Compound; Space group; System; Functional; Remark; Result
monoclinic AgPbBr₃; Pm, monoclinic; neutral Vac_Pb center, cell size N_atoms = 35; r²SCAN+rVV10; doubtful; net spin moment of the cell 2 μB
ZnIn2VO6; P1; neutral V-on-In antisite (site 1 of 2), 30-atom cell; PBEsol; -; "net spin moment of the cell 5 μB; largest spin moment on one atom 1.197 μB"
CaMgP₂Se₆; -; neutral Mg_P center in a sheet, cell size N_atoms = 30; r2SCAN; doubtful: the moment doesn't fit the electron count, so bands are partly filled on this k-mesh; "net spin moment of the cell 2 μB; largest spin moment on one atom 0.147 μB"
monoclinic H₄MnO₂Cl₂; C2/m, monoclinic; Se_Cl center, 1 of 8 replaced; r2SCAN; not the ground state; "net spin moment of the cell 19 μB; largest spin moment on one atom 4.550 μB"
Mg2MnCl6; -; neutral Cl vacancy (next to 1 Mg and 2 Mn) in a sheet, 27-atom cell; r²SCAN+rVV10; -; "net spin moment of the cell 14 μB; largest spin moment on one atom 4.563 μB"
wolframite-type gallium tantalate; -; H_O center (next to 2 Ga and 1 Ta), 1 of 16 replaced; PBEsol; -; net spin moment of the cell 1 μB
quadruple perovskite LuFe₄Cu₃O₁₂; -; neutral Vac_Fe center, cell size N_atoms = 40; HSE06; doubtful; "net spin moment of the cell 20.25 μB; largest spin moment on one atom 4.056 μB"
orthorhombic ordered In₀.₃₇₅Ga₀.₂₅Al₀.₃₇₅As; P222, orthorhombic; neutral Vac_As center (next to 2 Al, 1 Ga and 1 In), cell size N_atoms = 32; HSE06; doubtful; "net spin moment of the cell 0.000 μB; largest spin moment on one atom 0.000 μB"
EuI2; P21/c; Cl substituting for I (4-fold site), 1 in 16; PBEsol; -; "net spin moment of the cell 56 μB; largest spin moment on one atom 6.938 μB"
hexagonal tricalcium silicate; P6₃mc, hexagonal; neutral Vac_Ca center, cell size N_atoms = 36; PBEsol; doubtful; net spin moment of the cell 0.000 μB
orthorhombic RbPS₃; Immm, orthorhombic; neutral S_P center, cell size N_atoms = 40; r²SCAN+D3(BJ)-ATM; -; "net spin moment of the cell 1 μB; largest spin moment on one atom 0.208 μB"
zinc-blende BeS; F-43m; Br substituting for S, 3.7% Br; PBEsol; doubtful; "net spin moment of the cell 0.228 μB; largest spin moment on one atom 0.004 μB"
scheelite-type ScVO4; I41/a; Ni substituting for V, 1 in 4; PBEsol; -; "net spin moment of the cell 3 μB; largest spin moment on one atom 1.304 μB"
trigonal Al₃B₃As₄Sb₂; P3m1, trigonal; Te_As center (site 2 of 4), 1 of 12 replaced; r2SCAN; doubtful; "net spin moment of the cell 0.134 μB; largest spin moment on one atom 0.025 μB"
triclinic Fe₃Al₂Si₃; P1̄, triclinic; Sn_Al center (15-fold site), 1 of 8 replaced; PBEsol; -; "net spin moment of the cell 1 μB; largest spin moment on one atom 0.186 μB"
Ta3NbO10; Cm; N substituting for O (site 8 of 8), 10% N; r2SCAN; -; net spin moment of the cell 1 μB
alpha-PbO2-type tin dioxide; -; Ru_Sn center, 1 of 8 replaced; r²SCAN+D3(BJ); -; net spin moment of the cell 2 μB
Ba4Fe3PbO12; Im-3m; Ca substituting for Ba, 1 in 8; HSE06; -; "net spin moment of the cell 24 μB; largest spin moment on one atom 3.655 μB"
Ba2OsH6; Fm-3m; neutral Ba vacancy, 36-atom cell; PBEsol; -; "net spin moment of the cell 2.001 μB; largest spin moment on one atom 0.440 μB"
tetragonal Y₂MnAsO₈; I4̄m2, tetragonal; neutral Vac_O center (next to 1 As), cell size N_atoms = 36; PBEsol; -; "net spin moment of the cell 6 μB; largest spin moment on one atom 1.436 μB"
cubic Ba₂IrZnO₆; Fm3̄m, cubic; F_O center, 1 of 18 replaced; r2SCAN; not the ground state; "net spin moment of the cell 8 μB; largest spin moment on one atom 1.234 μB"
rhombohedral NaBiZr₂O₆; R3, rhombohedral; Sn_Bi center, 1 of 4 replaced; PBEsol; -; "net spin moment of the cell 1 μB; largest spin moment on one atom 0.209 μB"
double perovskite MgLa₂GeO₆; -; Ta_Mg center, 1 of 4 replaced; SOGGA; -; "net spin moment of the cell 3 μB; largest spin moment on one atom 1.387 μB"
monoclinic MgTiNb₂O₈; C2, monoclinic; neutral Vac_Nb center (4-fold site), cell size N_atoms = 24; vdW-DF2; doubtful: the cell isn't fully relaxed; "net spin moment of the cell 5 μB; largest spin moment on one atom 0.921 μB"
monoclinic strontium metavanadate; C2/m, monoclinic; K_Sr center, 1 of 6 replaced; PBEsol; doubtful: the moment doesn't fit the electron count, so bands are partly filled on this k-mesh; "net spin moment of the cell 0.680 μB; largest spin moment on one atom 0.063 μB"
SnBiSbTe4; -; neutral Te-on-Sb antisite in a sheet, 28-atom cell; MS1; doubtful: the moment doesn't fit the electron count, so bands are partly filled on this k-mesh; "net spin moment of the cell 0.555 μB; largest spin moment on one atom 0.130 μB"
palmierite-type Ba₃Nb₂O₈; R3̄m, rhombohedral; Sc_Nb center, 1 of 4 replaced; r²SCAN+rVV10; -; "net spin moment of the cell 2 μB; largest spin moment on one atom 0.548 μB"
tetragonal CuHg₂AlS₄; I4̄, tetragonal; Au_Hg center (site 2 of 2), 1 of 10 replaced; vdW-DF-cx; doubtful; "net spin moment of the cell 0.390 μB; largest spin moment on one atom 0.067 μB"
monoclinic Nb₃WS₈; Cm, monoclinic; vanadium incorporated on the Nb sublattice (site 2 of 3), 1 of 9 replaced; HSE06; doubtful; net spin moment of the cell 8.542 μB
tetragonal Ta₂VO₆; P4₂/mnm, tetragonal; Ti_Ta center, 1 of 8 replaced; OFR2; not the ground state; "net spin moment of the cell 11 μB; largest spin moment on one atom 2.208 μB"
tetragonal Na₅HCl₄; I4/mmm, tetragonal; neutral Vac_Na center (next to 2 Cl and 4 H), cell size N_atoms = 30; PBEsol+D3(BJ); -; "net spin moment of the cell 1 μB; largest spin moment on one atom 0.914 μB"
gahnite (zinc aluminate); -; Ag_Al center, 1 of 8 replaced; PBEsol; doubtful: the moment doesn't fit the electron count, so bands are partly filled on this k-mesh; "net spin moment of the cell 1.541 μB; largest spin moment on one atom 0.565 μB"